First-principles data

| Crystal | Symmetry | Case | Functional | Remark | Result |
|---|---|---|---|---|---|
| TiVGe$_{4}$ | F222 | +2.4% biaxial strain in the (001) plane, other dimensions held | DFT (r2SCAN) | - | DOS within ~0.2 eV of E$_{F}$ 0.460 states/eV per atom; strain-induced change in total energy 13.31 meV atom⁻¹; mean in-plane stress σ$_{∥}$ (positive = tensile) 5.723 GPa |
| Y$_{2}$FeC$_{2}$ | C2/m | spins alternating (100) planes | DFT-PBEsol | - | DOS within ~0.2 eV of E$_{F}$ 0.713 states/eV per atom; maximum site-projected spin moment 0.761 μB; energy difference E − E(FM start) 17.99 meV per Fe atom |
| W$_{4}$MoN$_{5}$ | P$\bar{6}$m2 | -0.5% biaxial strain in the (11-20) plane | DFT (r2SCAN) | - | DOS within ~0.2 eV of E$_{F}$ 0.519 states/eV per atom; strain-induced change in total energy 1.416 meV atom⁻¹; mean in-plane stress σ$_{∥}$ (positive = tensile) -4.139 GPa |
| LaNiBi | P6$_{3}$/mmc | - | DFT-PBEsol | - | DOS within ~0.2 eV of E$_{F}$ 0.540 states/eV per atom |
| MgCo$_{2}$BiO$_{6}$ | R3 | - | OFR2 | - | DOS within ~0.2 eV of E$_{F}$ 0.389 states/eV per atom |
| Pd$_{3}$Cu$_{7}$ | C2/m | +2.4% uniaxial strain along [001], other dimensions held | hybrid DFT (HSE06) | - | DOS within ~0.2 eV of E$_{F}$ 0.209 states/eV per atom; strain-induced change in total energy 5.213 meV atom⁻¹; σ (uniaxial, tension positive) 5.168 GPa |
| CrMn2Fe | Fm-3m | - | vdW-DF-C09 | doubtful | DOS within ~0.2 eV of E$_{F}$ 1.082 states/eV per atom; Fermi-surface average of v$_{F}$ 1.821 10⁵ m/s; spin polarization P close to the Fermi level 40.43 %; maximum site-projected spin moment 2.296 μB |
| Sn | C2/m | - | BEEF-vdW | - | DOS within ~0.2 eV of E$_{F}$ 0.070 states/eV per atom |
| Nb$_{5}$WCo$_{4}$ | P4/mmm | -0.75% uniaxial strain along [001] | optB86b-vdW | - | DOS within ~0.2 eV of E$_{F}$ 1.103 states/eV per atom |
| InAu$_{2}$Sb | P4/mmm | +1% uniaxial strain along [100], other dimensions held | MN15-L | - | DOS within ~0.2 eV of E$_{F}$ 0.414 states/eV per atom; Fermi-surface average of v$_{F}$ 10.43 10⁵ m/s |
| CsCl-type RhIn | Pm$\bar{3}$m | +0.5% biaxial strain in the (110) plane | r²SCAN+rVV10 | - | DOS within ~0.2 eV of E$_{F}$ 0.574 states/eV per atom; Fermi-surface average of v$_{F}$ 3.929 10⁵ m/s; strain-induced change in total energy 0.456 meV atom⁻¹; mean in-plane stress σ$_{∥}$ (positive = tensile) 1.103 GPa |
| Au$_{2}$Ag$_{2}$Sn$_{3}$ | Amm2 | - | DFT (LDA) | - | DOS within ~0.2 eV of E$_{F}$ 0.363 states/eV per atom |
| CaZnGe | P6$_{3}$/mmc | - | BEEF-vdW | - | DOS within ~0.2 eV of E$_{F}$ 0.189 states/eV per atom |
| SrNi2Ga2 | I4/mmm | - | DFT-PBEsol | - | DOS within ~0.2 eV of E$_{F}$ 0.727 states/eV per atom; polycrystalline shear modulus in the Voigt-Reuss-Hill approximation 19.48 GPa; polycrystalline Young's modulus (Hill) 53.33 GPa; elastic constant C$_{11}$ 104.8 GPa; elastic constant C$_{12}$ 33.60 GPa; elastic constant C$_{13}$ 62.45 GPa |
| Ni$_{2}$AgCu$_{2}$ | I4mm | - | DFT-PBEsol | - | DOS within ~0.2 eV of E$_{F}$ 0.984 states/eV per atom; spin polarization P close to the Fermi level -56.50 %; maximum site-projected spin moment 0.407 μB |
| MoFe$_{2}$Ni$_{5}$ | I4/mmm | - | SCAN+rVV10 | doubtful | DOS within ~0.2 eV of E$_{F}$ 0.718 states/eV per atom; spin polarization P close to the Fermi level -44.91 %; maximum site-projected spin moment 2.748 μB |
| VCrPt$_{6}$ | P4/mmm | +1.5% biaxial strain in the (001) plane | DFT-PBEsol | - | DOS within ~0.2 eV of E$_{F}$ 0.981 states/eV per atom; spin polarization P close to the Fermi level 54.53 %; maximum site-projected spin moment 3.036 μB; mean in-plane stress σ$_{∥}$ (positive = tensile) 5.126 GPa |
| Fe$_{2}$Pt$_{7}$ | Fmmm | - | hybrid DFT (HSE06) | - | DOS within ~0.2 eV of E$_{F}$ 0.329 states/eV per atom; spin polarization P close to the Fermi level -10.78 %; maximum site-projected spin moment 3.774 μB |
| BaMg2Au2 | I4/mmm | - | vdW-DF3-opt2 | - | DOS within ~0.2 eV of E$_{F}$ 0.464 states/eV per atom |
| Li$_{4}$FeN$_{2}$ | Immm | - | SOGGA | doubtful: this method may have relaxed the cell to another structure than the given one | DOS within ~0.2 eV of E$_{F}$ 0.506 states/eV per atom; spin polarization P close to the Fermi level 4.29 %; maximum site-projected spin moment 1.394 μB |
| CeCoNiP2 | P4/nmm | - | SOGGA | - | DOS within ~0.2 eV of E$_{F}$ 0.584 states/eV per atom |
| Cs$_{2}$HgF$_{6}$ | Fm$\bar{3}$m | - | MS0 | - | DOS within ~0.2 eV of E$_{F}$ 1.124 states/eV per atom |
| Ba$_{2}$Cu$_{6}$In | P$\bar{3}$m1 | - | DFT-PBEsol | - | DOS within ~0.2 eV of E$_{F}$ 0.516 states/eV per atom; elastic constant C$_{11}$ 50.17 GPa; elastic constant C$_{12}$ 59.27 GPa; elastic constant C$_{13}$ 54.30 GPa; elastic constant C$_{33}$ 80.30 GPa; elastic constant C$_{44}$ 28.36 GPa |
| Mn4Fe3Al | Immm | - | DFT (r2SCAN) | doubtful: it relaxed to a cell whose proportions differ from the given one's by over 8% | DOS within ~0.2 eV of E$_{F}$ 0.584 states/eV per atom; spin polarization P close to the Fermi level -37.27 %; maximum site-projected spin moment 3.628 μB |